When the decomposition of surface-bound CHCHCCH to surface-bound CHCCHC and hydrogen adatom on Ru(10-15) is calculated with harmonic transition-state theory on RPBE//rev-vdW-DF2, the log10 of the forward rate constant in s⁻¹ (200 °C) is 10.7, the log10 of the forward rate constant in s⁻¹ (300 °C) is 11.1, the log10 of the forward rate constant in s⁻¹ (400 °C) is 11.5 and the log10 of the backward rate constant in s⁻¹ (300 °C, per site at unit coverages) is 8.4.

When ytterbium-doped HfO<sub>2</sub>, monoclinic P21/c polymorph, 18.8% cation-site substitution, 4.69% of O sites vacant as compensation (relaxed lattice parameters and positions (zero stress), one Hf<sub>26</sub>Yb<sub>6</sub>O<sub>61</sub> SQS, no configurational averaging) is calculated with r2SCAN+rVV10, the monoclinic angle is 98.8 degrees and the volume per cation site is 35.04 Å³.

We ran transition-state theory on HSE06-D3(BJ)//r2SCAN+rVV10 on the reaction N-H* + HfCp(OMe)3 → N-Hf(C5H5)(OMe)2* + MeOH (HfCp(OMe)3 = (cyclopentadienyl)trimethoxohafnium) on NH<sub>2</sub>/NH<sub>3</sub>-terminated AlN(0001), with NH<sub>2</sub> on 3/4 and NH<sub>3</sub> on 1/4 of the topmost Al atoms (1.00 nm² periodic slab, gas held at 10 Pa) (remark: r2SCAN+rVV10 missed its lab check on sticking probabilities; a lower path may exist; the polar slab has an unscreened field) and found that its Arrhenius activation energy of the reaction from the adsorbed state (250 °C) is 1.19 eV, its log10 of the rate constant of the reaction from the adsorbed state in s⁻¹ (250 °C) is -0.3, its log10 of the reverse rate constant in s⁻¹ (250 °C) is 6.2 and its log10 of the reaction probability per collision (250 °C) is -14.1.

We ran transition-state theory on rev-vdW-DF2//r2SCAN+rVV10 on the reaction [C6H5N]H* + MoO2Cl2 → [C6H5N]MoO2Cl* + HCl at a full inhibitor layer of aniline (bound by aniline + OH* → C6H6N* + H2O; 4.5 per nm²), less one molecule per cell, on non-crystalline Al<sub>2</sub>O<sub>3</sub> with 7.2 surface OH groups per square nanometer (1.11 nm² periodic slab, gas held at 10 Pa) (remark: not checked against measurements; one patch of a glass that a learned potential made; the slab has a lower form; with estimated vibrations) and found that its log10 of the rate constant of the reaction from the adsorbed state in s⁻¹ (400 °C) is 8.1.

When polar o-HfO<sub>2</sub> with 6.25% of the cations replaced by Al and 1.56% of the O sites left vacant as compensation (no applied stress, random alloy modelled by one Hf<sub>30</sub>Al<sub>2</sub>O<sub>63</sub> SQS, single-domain, axis convention: 1 the longest axis, 3 parallel to P on the fluorite-referenced branch) is calculated with PBEsol (remark: not checked against measurements), the piezoelectric constant e33 is -1.45 C/m², the piezoelectric constant e31 is -1.97 C/m², the piezoelectric constant e32 is -1.62 C/m², the piezoelectric constant e15 is -0.42 C/m² and the piezoelectric constant e24 is 0.85 C/m².

We ran ωB97M-V//ωB97X-D3(BJ) on the gas-phase dissociation InH2(NMe2)⁻ → InH(NMe2)⁻ + H (remark: not checked against measurements) and found that its dissociation energy at 0 K is 1.86 eV.

When the fragmentation of an isolated W(C<sub>2</sub>H<sub>4</sub>)(CO)<sub>5</sub> molecule into W(CO)<sub>5</sub>⁻ and C<sub>2</sub>H<sub>4</sub> upon electron attachment is calculated with ωB97M-V//ωB97X-D3(BJ) (remark: not checked against measurements), the thermochemical threshold energy at 0 K is -0.59 eV.

We ran RPBE on r2SCAN geometries on one impact of a neutral 15 eV He atom on clean (100) surface of tungsten (incident along the normal, on a line that passes 1.65 Å from W at the top and 1.80 Å from W at the top, slab at 0 K, at the moment of the greatest force on the projectile) (remark: not checked against measurements; one trajectory, not a mean) and found that its potential energy (relative to the slab at rest and the projectile far away) is 14.57 eV.

When a 5-atom Ti cluster on bare TaC(100) (lowest heaped or upright form) is calculated with r2SCAN+rVV10, the shortest Ti-Ti distance within the cluster is 2.44 Å, the shortest distance to a surface C atom is 1.99 Å, the net Bader charge on the cluster is 2.40 e, the net Hirshfeld spin moment on the cluster is 0.1 μB and the adhesion energy against the free cluster frozen in this shape (positive if bound) is 13.22 eV.

When the reaction NH2* + HexSH → C6H13S* + NH3 (HexSH = hexanethiol) on amorphous Si<sub>3</sub>N<sub>4</sub> with 4.3×10¹⁴ cm⁻² NH<sub>2</sub> and 4.3×10¹⁴ cm⁻² NH (1.16 nm² surface unit cell) is calculated with rev-vdW-DF2//r2SCAN+rVV10 (remark: r2SCAN+rVV10 missed its lab check on barriers; a higher saddle may lie on the way; its edge-sharing tetrahedra may be unusually reactive; one patch of a glass that a learned potential made; the slab has a lower form), the activation barrier (from the adsorbed state) is 0.93 eV and the transition-state energy (relative to the separated reactants) is 0.12 eV.

When the reaction MoI2* → MoI* + I* on Mo(111) is calculated with rev-vdW-DF2 (remark: this method missed its lab check), the activation barrier from the adsorbed reactant is 0.34 eV.

We ran PBEsol on r2SCAN geometries on an interstitial Al atom in organosilicate glass (SiCOH) with 25% CH<sub>2</sub> bridges (charge state +1, E<sub>F</sub> at midgap, averaged over the lowest-energy site of each cell) (remark: not checked against measurements; the glass is a bond-switching model) and found that its solution energy (against bulk Al) is 1.10 eV and its solution energy (against a free Al atom) is -2.70 eV.

When an O atom (bonded to 2 Ga and 1 Zn; 2.88 Å from the defect) at interstitial H (charge -1; as H on metal; nearest metals Ga at 1.5 Å, Ga at 2.0 Å, Ga at 3.2 Å, Zn at 3.3 Å and Ga at 3.6 Å) in amorphous gallium zinc oxide with an atomic Ga:Zn ratio of 5:1 is calculated with LAK on r2SCAN geometries (remark: such values missed their lab check; a learned potential made the glass; usually not the lowest form at this charge; includes a lasting rearrangement of the glass), the quadrupole coupling C_Q of ¹⁷O is 4.11 MHz.

When an In atom (neighbours O at 2.06, 2.08 and 2.23 Å; nearest metal In at 3.13 Å; 1.88 Å from the defect) with the most spin in its sphere at an O vacancy (charge +1; the missing O was bonded to 3 In; nearest metals In at 1.9 Å, In at 2.1 Å, In at 2.7 Å, Zn at 3.0 Å and Zn at 3.3 Å) in amorphous indium zinc oxide with an atomic In:Zn ratio of 1:1 is calculated with LAK on r2SCAN geometries (remark: a learned potential made the glass; this form is never the stable one in HSE06), the net s spin on the atom (in its PAW sphere) is 0.072 electrons, the net p spin on the atom (in its PAW sphere) is 0.079 electrons and the net d spin on the atom (in its PAW sphere) is 0.002 electrons.

When the reaction SiF* + H* → HF* + Si* on Si/Ti-terminated C54-TiSi2(131) (axes a < b < c) is calculated with rev-vdW-DF2 (remark: not checked against measurements), the reaction energy (each species adsorbed separately) is 0.55 eV.

When AlEt3 adsorbed on bare Co(0001) (coverage 1.19 per nm², reacted: split into AlC4H10 (on Co) and C2H5 (on Co), 1 Al-C bond opened) is calculated with rev-vdW-DF2 (remark: the same calculation in r2SCAN+rVV10 missed its lab check; counts from the monomer, though the vapour can be largely dimers; other products may be lower), the reactive adsorption energy from the gas (negative if exothermic) is -1.93 eV.

When an isolated pair of neutral Kr and Tl atoms (lowest electronic state found, head-on collision, by centre-of-mass energy) is calculated with scalar-relativistic PBE0 (remark: not checked against measurements), the distance of closest approach (at 300 eV) is 0.969 Å, the distance of closest approach (at 1000 eV) is 0.718 Å and the distance of closest approach (at 3000 eV) is 0.522 Å.

When a Ga dangling bond (backed by three N) near the interface of SiO2 on the polar faces of GaN (0.7 Å into the GaN from interface 1, the Ga face, (0001), of GaN against SiO2, total charge 0, reaction: Ga-H + HF → Ga-F + H2) is calculated with r2SCAN (remark: one path at one site in one model; the H2 is bound to the site; an end point may not be fully relaxed; the path dips below its end; not checked against measurements), the reaction energy (final less initial state) is -0.66 eV.

We ran ωB97M-V//r2SCAN+rVV10 with a CCSD(T) cluster correction on the reaction Cl* + SiH4 → H* + SiH3Cl on Si(100)-(2×1), with one Cl on each dimer atom (1.18 nm² cell) (remark: r2SCAN+rVV10 missed its lab check on barriers) and found that its transition-state energy (relative to the separated reactants) is 1.58 eV.

When gaseous SbH2Et (name: ethyldihydridoantimony) is calculated with CCSD(T)//ωB97X-D3(BJ) (remark: not checked against measurements), the vertical ionization energy is 8.99 eV and the adiabatic ionization energy is 8.52 eV.

We ran r2SCAN+rVV10 on the etch step (*O)2SiF(OH) + HCl(g) → (*O)2SiClF + H2O(g) (HCl replacing OH) on a-SiO<sub>2</sub>, surface OH number density = 4.1 per nm² (initial bond lengths at one Si site: Si–F 1.59 Å, Si–O 1.59, 1.61, 1.63 Å, cell area 1.45 nm²) (remark: one patch of a glass that a learned potential made; one site of one small amorphous model; the reference surface relaxed to a lower form; the surface is metastable, as it has a lower form) and found that its zero-point correction to the activation barrier (from the adsorbed state) is 0.03 eV, its zero-point correction to the transition-state energy (relative to the separated reactants) is 0.09 eV, its zero-point correction to the adsorption energy before reaction is 0.05 eV and its zero-point correction to the reaction energy (from the separated reactants to the separated products) is 0.04 eV.

When an adsorbed layer of SiCl on Si-terminated MnP-type RhSi(011), indexed with b < a < c (1.58 nm² surface supercell) is calculated with r2SCAN+rVV10//rev-vdW-DF2 (remark: not checked against measurements; at best metastable in rev-vdW-DF2; lies above a mixture of thinner and denser layers in rev-vdW-DF2), the mean formation energy per adsorbate (8.2 per nm², against SiH4(g), HCl(g) and H2(g)) is -1.48 eV and the mean formation energy per adsorbate (8.8 per nm², against SiH4(g), HCl(g) and H2(g)) is -1.41 eV.

We ran r2SCAN+rVV10 on wurtzite-structure Al<sub>0.67</sub>Sc<sub>0.33</sub>N with 50% of its cation sites occupied by Ga (relaxed lattice parameters and positions (zero stress), one Ga<sub>24</sub>Sc<sub>16</sub>Al<sub>8</sub>N<sub>48</sub> SQS, no configurational averaging) and found that its effective coordination number of N is 3.9 and its mean bond length of N is 1.978 Å.

When a Zn atom (bonded to 4 O; to 5 O without the defect; 2.49 Å from the defect) at an O vacancy (charge 0; the missing O was bonded to 2 In, 1 Ga and 1 Zn; nearest metals Ga at 2.0 Å, Zn at 2.5 Å, In at 2.6 Å, In at 2.9 Å and Zn at 3.3 Å) in amorphous InGaZnO4 of low density (4.75 g/cm³) is calculated with HSE06 on r2SCAN geometries (remark: such values missed their lab check; a learned potential made the glass; the sign means little, as η is near 1), the quadrupole coupling C_Q of ⁶⁷Zn is -40.5 MHz.